RuCoNi (space group C2/m)
functional: HSE06
DOS near E_F (about ±0.2 eV): 0.330 states/eV per atom
spin polarization around the Fermi energy: -16.92 %
highest spin moment of any atom: 2.129 μ_B

Al1 Cu5 Ni2 Pt2 (space group C2), (100)-oriented surface, 8.4 Å film
functional: r2SCAN
DOS near E_F (about ±0.2 eV): 0.548 states/eV per atom

Au5 Ti3 (space group P4/mmm), (110)-oriented surface, 12.0 Å film
functional: AM05
DOS near E_F (about ±0.2 eV): 0.931 states/eV per atom
spin polarization around the Fermi energy: 17.14 %
highest spin moment of any atom: 1.082 μ_B

Au3 Cu2 In3 Pd1 (space group P-62m)
functional: r2SCAN+SOC
DOS near E_F (about ±0.2 eV): 0.337 states/eV per atom

In2 Mg1 Rh3 (space group P4/mmm), (110)-oriented surface, 4.5 Å film
functional: r2SCAN
DOS near E_F (about ±0.2 eV): 0.718 states/eV per atom

Hf3 Si1 (space group I4/mmm)
functional: LDA
DOS near E_F (about ±0.2 eV): 0.765 states/eV per atom
Fermi-surface average of v_F: 3.501 10⁵ m/s

Ag2 In1 Y3 (space group P4/mmm), (101)-oriented surface, 3.4 Å film
functional: PBEsol
DOS near E_F (about ±0.2 eV): 1.365 states/eV per atom

Co2 La2 Mg1 (space group C2/m), (100)-oriented surface, 8.7 Å film
functional: rMS-RPBEl
DOS near E_F (about ±0.2 eV): 0.769 states/eV per atom